DFT results

Within HSE03, the trirutile Cr2TeO6 (001) surface (d_slab = 13.7 Å) is found to have an electron affinity (EA) of 5.78 eV.